BiAlPAs in Pmm2; revPBE; volume per atom 29 A^3/atom
BiSbSeTe<sub>2</sub> in Imm2; DFT (r2SCAN); cell length a 4.285 Å; lattice constant b 6.291 Å; lattice parameter c 23.16 Å; crystal density 7.075 g/cm³; mean nearest-neighbor separation 2.994 Å
BaPbHf<sub>2</sub>O<sub>6</sub> in P4/mmm, -1.5% (001) biaxial strain; HSE06@PBE; theoretical lowest direct bandgap 4.857 eV
YSb (yttrium antimonide) in P6<sub>3</sub>/mmc; PET-OMat-S (machine-learned potential); G<sub>H</sub> 34.83 GPa; Hill Young's modulus E<sub>H</sub> 86.90 GPa; relative energy (rocksalt phase = 0) 75.66 meV per atom; Poisson's ratio from the Hill-averaged bulk and shear moduli 0.247; v<sub>L</sub> (polycrystal) 4.283 km s⁻¹; v<sub>t</sub> (polycrystal) 2.481 km s⁻¹
Y<sub>4</sub>Sc<sub>3</sub>InN<sub>8</sub> in P2/m, uniaxial strain ∥ [001]: -1%; PET-MAD-S 1.6 (machine-learned potential); volume per atom 13 A^3/atom
YAgMg in P-62m, same cell size and shape as YAgGe; AM05; electronic density of states near the Fermi level (within about 0.2 eV) 0.938 states/eV per atom
ScInN2 in P4/mmm; SevenNet-l3i5 (machine-learned potential) (remark: without LO-TO splitting); highest-frequency Γ mode without LO–TO splitting 472 1/cm
ZrTiSi<sub>2</sub> in Pmn2<sub>1</sub>; PET-MAD-S 1.6 (machine-learned potential); lowest zone-center optical phonon frequency (negative if imaginary) 153.3 1/cm
CrPtS<sub>4</sub> in P2/m, +2% (100) biaxial strain; hybrid DFT (HSE06); maximum local spin moment 2.823 μB
Pt2Si3 in P63/mmc; DFT (PBE); volume per atom 16 A^3/atom
NaCu<sub>3</sub>F<sub>7</sub> in C2/c; DFT (PBE) (remark: doubtful); maximum local spin moment 0.664 μB
TiCoSi in Pnma, -1.5% uniaxial strain along [010]; DFT-LDA; theoretical energy gap 0.0 eV